{"formula": "lithium silver carbide (Li3AgC4)", "sg": "C2/m", "xc": "r²SCAN", "mass per unit volume [g/cm³]": 2.61, "ΔE vs. competing phases [meV atom⁻¹]": 277, "atomisation energy per atom [eV per atom]": 4.57}
{"formula": "lithium tantalum niobium selenide (LiTaNb2Se6)", "sg": "P6_322", "xc": "r2SCAN+rVV10", "formation energy from the elements [eV per atom]": -1.1}